Q: What does r2SCAN with HSE06 band edges give for interstitial O in Na2LuMoO4(PO4) (space group Ibca)?
A: The (-/2-) CTL above the VBM is 3.48 eV and the (-/2-) CTL below the CBM is 2.23 eV.

Task: estimate the r2SCAN+rVV10 with HSE06 band edges result for Te vacancy in Cu2Al2Te3Se (space group C2) (site 2a at 0 0.74 0) (remark: further charges may be stable).
Answer: (2+/0) CTL above the VBM 0.34 eV, (2+/0) CTL below the CBM 1.70 eV, (0/2-) CTL above the VBM 1.16 eV and (0/2-) CTL below the CBM 0.88 eV

Task: estimate the r2SCAN with HSE06 band edges result for a C-for-O substitution in La<sub>2</sub>Pd<sub>2</sub>O<sub>5</sub> (space group P4<sub>2</sub>/m) (on the crystallographic 8k site with (x, y, z) = (0.2, 0.59, 0.24)).
Answer: (2+/0) CTL above the VBM 1.06 eV, (2+/0) CTL below the CBM 1.81 eV, acceptor ionization energy (0/-) 2.02 eV and (0/-) CTL below the CBM 0.85 eV

Task: estimate the HSE result for Mo on V's site in LaV3O9 (space group P21/m) (site 4f at 0.44 0.57 0.3).
Answer: (+/0) CTL above the VBM 3.28 eV and donor ionization energy (+/0) 0.92 eV

Q: What does r²SCAN give for a B-for-Si substitution next to a vacant Si site in 4H-silicon carbide (remark: B_Si–v_Si(0) can rearrange into a lower defect; B_Si–v_Si can rearrange into a lower defect)?
A: The acceptor ionization energy (0/-) is 0.64 eV.

Q: What does HSE give for a C-for-P substitution in Ca<sub>3</sub>Si<sub>8</sub>P<sub>14</sub> (space group P2<sub>1</sub>/c) (reduced coordinates (0.42, 0.68, 0.72), position 4e)?
A: The acceptor ionization energy (0/-) is 0.04 eV and the (0/-) CTL below the CBM is 1.49 eV.

Task: estimate the HSE result for S on the Zn site in Hg<sub>2</sub>ZnS<sub>3</sub> (space group Cmc2<sub>1</sub>) (remark: further charges may be stable).
Answer: (3+/2+) CTL above the VBM 0.32 eV, (3+/2+) CTL below the CBM 0.94 eV, (2+/+) CTL above the VBM 0.35 eV, (2+/+) CTL below the CBM 0.91 eV, (+/0) CTL above the VBM 0.84 eV and donor ionization energy (+/0) 0.42 eV

Q: What does HSE give for a Be-for-Ga substitution next to a vacant Ga site in CuAu-type In<sub>0.5</sub>Ga<sub>0.5</sub>As (compositionally ordered alloy) (remark: Be_Ga–v_Ga can rearrange into a lower defect)?
A: The (2-/3-) CTL above the VBM is 0.49 eV and the (2-/3-) CTL below the CBM is 0.13 eV.

Task: estimate the r2SCAN with HSE06 band edges result for a vacant Pr site in cuspidine-type Pr<sub>4</sub>Ga<sub>2</sub>O<sub>9</sub> (reduced coordinates (0.17, 0.62, 0.57), position 4e) (remark: further charges may be stable; 4f levels left out).
Answer: (2+/+) CTL above the VBM 1.16 eV, (2+/+) CTL below the CBM 4.00 eV, (+/0) CTL above the VBM 1.36 eV, donor ionization energy (+/0) 3.80 eV, acceptor ionization energy (0/-) 1.77 eV and (0/-) CTL below the CBM 3.39 eV

Q: What does r2SCAN with HSE06 band edges give for a vacant O site in ordered K<sub>1.25</sub>Na<sub>0.75</sub>MoO<sub>4</sub> (space group P1) (1a (0.76, 0.05, 0.67)) (remark: further charges may be stable)?
A: The (2+/0) CTL above the VBM is 3.78 eV, the (2+/0) CTL below the CBM is 2.10 eV, the acceptor ionization energy (0/-) is 5.55 eV and the (0/-) CTL below the CBM is 0.33 eV.

Task: estimate the r2SCAN with HSE06 band edges result for a N-for-S substitution in AgNiSbS<sub>3</sub> (space group P2<sub>1</sub>2<sub>1</sub>2<sub>1</sub>) (4a (0.16, 0.12, 0.91)).
Answer: (+/-) CTL above the VBM 0.46 eV and (+/-) CTL below the CBM 1.26 eV

Task: estimate the r2SCAN with HSE06 band edges result for a Ba-for-Rb substitution in ordered Rb<sub>0.5</sub>Na<sub>0.5</sub>ZnP (space group P-3m1) (remark: further charges may be stable).
Answer: (+/0) CTL above the VBM 1.34 eV and donor ionization energy (+/0) 0.28 eV

Task: estimate the HSE result for a F-for-O substitution next to a N interstitial defect in monoclinic hafnium oxide (remark: F_O–N_i(-2) can rearrange into a lower defect; F_O–N_i can rearrange into a lower defect).
Answer: (0/2-) CTL above the VBM 3.30 eV and (0/2-) CTL below the CBM 2.38 eV

Q: What does HSE give for a Se interstitial in ordered CdSe<sub>0.75</sub>S<sub>0.25</sub> (space group Pmn2<sub>1</sub>)?
A: The (2+/+) CTL above the VBM is 0.03 eV, the (2+/+) CTL below the CBM is 1.69 eV, the (+/0) CTL above the VBM is 0.51 eV and the donor ionization energy (+/0) is 1.21 eV.

Q: What does r2SCAN with HSE06 band edges give for interstitial Si in beta-Si3N4 (space group P63/m) (remark: further charges may be stable)?
A: The (3+/2+) CTL above the VBM is 0.30 eV, the (3+/2+) CTL below the CBM is 5.47 eV, the (2+/+) CTL above the VBM is 2.13 eV, the (2+/+) CTL below the CBM is 3.64 eV, the (+/-) CTL above the VBM is 3.85 eV and the (+/-) CTL below the CBM is 1.92 eV.

Task: estimate the HSE result for a Sr-for-Ag substitution in ordered AgAlTe<sub>1.5</sub>S<sub>0.5</sub> (space group C2).
Answer: (+/-) CTL above the VBM 1.99 eV and (+/-) CTL below the CBM 0.16 eV

Task: estimate the r2SCAN with HSE06 band edges result for a Co-for-Cd substitution in Ag<sub>4</sub>CdSi<sub>2</sub>S<sub>7</sub> (space group Cc) (remark: further charges may be stable).
Answer: acceptor ionization energy (0/-) 1.85 eV and (0/-) CTL below the CBM 0.53 eV

Task: estimate the r2SCAN with HSE06 band edges result for a H interstitial defect in Pb<sub>3</sub>O<sub>4</sub> (red lead) (space group P4<sub>2</sub>/mbc).
Answer: (+/-) CTL above the VBM 1.61 eV and (+/-) CTL below the CBM 0.48 eV

Task: estimate the r2SCAN with HSE06 band edges result for a Co-for-Mg substitution in MgAl<sub>2</sub>TiO<sub>6</sub> (space group R3).
Answer: acceptor ionization energy (0/-) 4.59 eV and (0/-) CTL below the CBM 0.65 eV

Q: What does r²SCAN give for C on O's site next to S on O's site in β-Ga2O3 (space group C2/m) (remark: C_O–S_O(+4) may not be converged; the host may rearrange around C_O–S_O(+4))?
A: The (4+/2+) CTL above the VBM is 0.66 eV.

Task: estimate the HSE result for a H interstitial defect in CsNa<sub>8</sub>B<sub>21</sub>O<sub>36</sub> (space group I-4).
Answer: (+/-) CTL above the VBM 3.94 eV and (+/-) CTL below the CBM 2.62 eV

Task: estimate the r2SCAN with HSE06 band edges result for a vacant H site in K<sub>2</sub>Sn(NH<sub>2</sub>)<sub>6</sub> (space group R-3) (on the 18f position with (x, y, z) = (0.04, 0.76, 0.3)).
Answer: (+/0) CTL above the VBM 1.82 eV, donor ionization energy (+/0) 2.01 eV, acceptor ionization energy (0/-) 2.72 eV and (0/-) CTL below the CBM 1.12 eV

Task: estimate the r2SCAN with HSE06 band edges result for a F-for-O substitution in Li<sub>7</sub>NbO<sub>6</sub> (space group R3) (Wyck. 9b, frac. coords. 0.05 0.68 0.1) (remark: The perfect crystal gains by a distortion that a defect or a carrier set off in another calculation, so it is probably unstable at 0 K, and these numbers are for the undistorted form).
Answer: (+/0) CTL above the VBM 4.34 eV and donor ionization energy (+/0) 1.02 eV

Task: estimate the r2SCAN+rVV10 with HSE06 band edges result for a vacant Sn site in CuAlSnSe<sub>4</sub> (space group I-4) (remark: further charges may be stable).
Answer: (0/2-) CTL above the VBM 1.29 eV and (0/2-) CTL below the CBM 0.30 eV

Task: estimate the HSE result for Se on Sb's site in ScSbSe3 (space group P21/m) (remark: further charges may be stable).
Answer: (+/-) CTL above the VBM 0.04 eV, (+/-) CTL below the CBM 1.09 eV, (-/3-) CTL above the VBM 0.25 eV and (-/3-) CTL below the CBM 0.88 eV

Q: What does r²SCAN give for a C-for-N substitution next to a vacant B site in h-boron nitride (remark: C_N–v_B(+2) can rearrange into a lower defect; C_N–v_B(+1) can rearrange into a lower defect; C_N–v_B can rearrange into a lower defect)?
A: The (2+/+) CTL above the VBM is 1.67 eV.

Task: estimate the r2SCAN with HSE06 band edges result for a Pb-for-Bi substitution in CaBi<sub>2</sub>O<sub>4</sub> (space group C2/m).
Answer: acceptor ionization energy (0/-) 1.18 eV and (0/-) CTL below the CBM 1.73 eV

Task: estimate the HSE result for a W-for-Nb substitution in CNAS (Ca<sub>3</sub>Al<sub>3</sub>NbSi<sub>2</sub>O<sub>14</sub>).
Answer: (+/0) CTL above the VBM 3.89 eV, donor ionization energy (+/0) 1.70 eV, acceptor ionization energy (0/-) 4.84 eV and (0/-) CTL below the CBM 0.75 eV

Task: estimate the r2SCAN with HSE06 band edges result for a vacant In site in Ag<sub>2</sub>ScInO<sub>4</sub> (space group P-3m1) (remark: further charges may be stable).
Answer: (2-/3-) CTL above the VBM 1.30 eV and (2-/3-) CTL below the CBM 0.88 eV

Q: What does r2SCAN with HSE06 band edges give for Mg on Nd's site in NdCuS2 (space group P21/c) (remark: 4f levels left out)?
A: The (+/-) CTL above the VBM is 0.17 eV and the (+/-) CTL below the CBM is 1.89 eV.

Q: What does HSE give for a C-for-As substitution in B<sub>6</sub>As (boron subarsenide) (space group R-3m)?
A: The acceptor ionization energy (0/-) is 0.14 eV and the (0/-) CTL below the CBM is 3.26 eV.

Task: estimate the r2SCAN with HSE06 band edges result for a F-for-S substitution in SrSc<sub>2</sub>S<sub>4</sub> (space group Pnma) (on the 4c site with fractional coordinates (0.09, 0.25, 0.57)).
Answer: (+/0) CTL above the VBM 2.30 eV and donor ionization energy (+/0) 0.03 eV